When a (010)-oriented film of Ge1 Ni1 Pd1 Si1 (~12 Å thick, indexed on the ordered crystal's axes, outermost Ge replaced by Pt) is calculated with GGA-PBE, the mean nearest-neighbour (NN) spacing is 2.371 angstrom, the thickness d from the bottommost to the topmost atom is 10.34 angstrom and the dNN between a substituted site and the rest of the film is 2.425 angstrom.
When a (110)-oriented film of lithium zinc phosphide (LiZnP) (around 14 angstroms thick, outermost lithium swapped out for copper) is calculated with GGA-PBE, the mean nearest-neighbour (NN) spacing is 2.438 angstrom, the thickness d from the bottommost to the topmost atom is 12.50 angstrom and the dNN between a substituted site and the rest of the film is 2.328 angstrom.